Simulation summary

Formula, Symmetry, Case, Functional, Remark, Formation energy [eV/atom]
CaPbSn2O6, Fm-3m, -, r2SCAN+rVV10, doubtful: it includes the strain energy of another functional's geometry, -2.04
HfZr2CrC4, C2/m, -, hybrid DFT (HSE06), -, -0.59
CGe11Si2, R3m, -, DFT (r2SCAN), -, 0.20
PbHg3Te4, Amm2, Imm2 order, PET-MAD-S 1.6 (machine-learned potential), doubtful: a label or description may not fit the structure that was computed, -0.21
U2SbN2, P-3m1, -, DFT (LDA), doubtful, -1.24
Ag2P2O7, C2/m, -, DFT (r2SCAN), -, -1.60
C8H18N2Se4, C2/m, -, r2SCAN+D3(BJ), -, -0.08
PbZnSSe, R3m, -, DFT-PBEsol, -, -0.47
As4Se2S3, C2/c, -, r2SCAN+D3(BJ), -, -0.09
LaBi2, Cmcm, -, SG4, doubtful: it includes the strain energy of another functional's geometry, -0.81
GdPd2In3, P6/mmm, -, SevenNet-l3i5 (machine-learned potential), -, -0.53
MnVO4, Pmc2_1, -, DFT (r2SCAN), -, -2.29
Ba2Zn7Al, P-4m2, -, vdW-DF3-opt2, doubtful: it includes the strain energy of another functional's geometry, -0.23
Sn2P3O10, Cm, -, DFT (LDA), doubtful: it includes the strain energy of another functional's geometry, -2.18
Hf2MoAs6, C222, -, DFT-PBEsol, -, -0.40
NbWCu2Rh2, Imm2, -, r2SCAN+SOC, -, 0.05